DFT results

Within r2SCAN meta-GGA, Ni3RhSi2 in Pmc21, No. 26 is found to have a mean ε2 over 800–2500 nm (interband only, no Drude term) of 32. Within r2SCAN meta-GGA, NaPt2Se3 in P63mc is found to have an electron effective mass in the ab plane of 0.37 m_0 and an electron effective mass along [001] of 1.4 m_0. Within r2SCAN meta-GGA, Pd6GeAs2 in P-62m, No. 189 is found to have a Drude plasma frequency of 4.10 eV, a v_F,rms of 4.52 ×10⁵ m/s, a resistivity–mean free path product (ρλ) of 16.0 ×10⁻¹⁶ Ω m², a lowest plasma frequency ω_p of 3.91 eV, a largest principal value of ω_p of 4.20 eV and a product of bulk resistivity and mean free path (ρ_0λ) along the optimal axis of 15.2 ×10⁻¹⁶ Ω m². Rb2Bi2S3F2 in C2/m, No. 12 was studied in r2SCAN+rVV10, where its Rb 4p PDOS per atom integrated over occupied states equals 6.0, its rubidium 4p band centre (filled states only, valence band top at zero) equals -10.03 eV, its Bi 6s PDOS per atom integrated over occupied states equals 1.9, its bismuth 6s band centre (filled states only, valence band top at zero) equals -9.58 eV, its Bi 6p PDOS per atom integrated over occupied states equals 1.7 and its bismuth 6p band centre (filled states only, valence band top at zero) equals -3.51 eV. TlAsS2O8 in R-3, No. 148 was studied in r2SCAN meta-GGA, where its electron effective mass in the ab plane equals 3.3 m_0 and its electron effective mass along [001] equals 2.2 m_0. YAg4Zn in C2/m, No. 12 was studied in r2SCAN meta-GGA, where its ratio of absorption cross-section to particle volume for a small sphere suspended in water at wavelengths of 400 to 700 nm equals 21 μm²/μm³ and its ratio of absorption cross-section to particle volume for a small sphere suspended in water at wavelengths of 700 to 1350 nm equals 4.9 μm²/μm³. MFM-300(In) (C16H8In2O10) was studied in r2SCAN meta-GGA, where its r²SCAN energy gap without spin-orbit interaction equals 3.69 eV. Within r2SCAN meta-GGA, Ca2Pd4AgSn3 in P-4m2, No. 115 is found to have a density of electronic states at ε_F of 0.45 per eV per atom. Within r2SCAN meta-GGA, TaRu6Ga5 in Cmmm, No. 65 is found to have a bulk resistivity times mean free path along the axis where the product is largest of 14.0 ×10⁻¹⁶ Ω m². Na3Mg2F7 in I4/mmm was studied in r2SCAN + SOC, where its SOC-induced valence-band spin splitting equals 0.00 meV, its linear spin-splitting coefficient for holes equals 0.00 eV Å, its energy separation of the spin-split conduction bands equals 0.00 meV and its spin-splitting coefficient α_CB equals 0.00 eV Å. Within r2SCAN+rVV10, BeBrCl in Ima2 is found to have an average volume per atom of 24.2 Å³ per atom. V2RuIr in Immm, No. 71 was studied in r2SCAN meta-GGA, where its partial DOS of V 3d states at E_F per eV and V atom equals 0.54, its partial DOS of Ru 4d states at E_F per eV and Ru atom equals 0.35 and its partial DOS of Ir 5d states at E_F per eV and Ir atom equals 0.19. La2Pd5Zn4 in Fmmm, No. 69 was studied in r2SCAN meta-GGA, where its La 5d PDOS per atom integrated over occupied states equals 2.2, its La 5d-band center vs. E_F (occupied states) equals -2.75 eV, its La 4f PDOS per atom integrated over occupied states equals 0.2, its La 4f-band center vs. E_F (occupied states) equals -2.05 eV, its Pd 4d PDOS per atom integrated over occupied states equals 9.4 and its Pd 4d-band center vs. E_F (occupied states) equals -3.25 eV. BiCr(PO4)2 in P-3m1, No. 164 was studied in r2SCAN+U shifted to the HSE06 gap, where its photon energy at which the direct absorption coefficient reaches 1 μm⁻¹ equals 5.18 eV, its calculated absorption onset relative to the band gap equals 0.34 eV, its photon energy at which the direct absorption coefficient reaches 10 μm⁻¹ equals 5.60 eV, its direct contribution to the absorption coefficient at 589 nm equals 0.00 per μm and its ideal solar cell efficiency for a 0.5 μm thick absorber with direct absorption only equals 0.0 %. CuAu8Ga2 in C2/m was studied in r2SCAN meta-GGA, where its Ga 4p PDOS per atom integrated over occupied states equals 2.3 and its Ga 4p-band center vs. E_F (occupied states) equals -3.96 eV. NpPd5Al2 in I4/mmm, No. 139 was studied in r2SCAN meta-GGA, where its mean Bader charge on neptunium atoms equals 1.47 e, its mean Bader charge on palladium atoms equals -1.07 e and its mean Bader charge on aluminum atoms equals 1.94 e.